Calculated properties

According to DFT-HSE06, Co3PtN (Pm-3m) (-2% biaxial strain in the (001) plane) has a lowest zone-center optical phonon frequency (negative if imaginary) of 139.2 cm^-1.

According to DFT-PBEsol, TaReSi (P-62m) has an electrical resistivity at 300 K of 159.2 uOhm cm.

At the DFT-r2SCAN level, InAlGa2S6 (Cm) shows an E_form of -0.89 eV per atom.

At the DFT-r2SCAN level, iron tetranitride (P-1) shows a volume per atom of 7.5 Å^3/atom.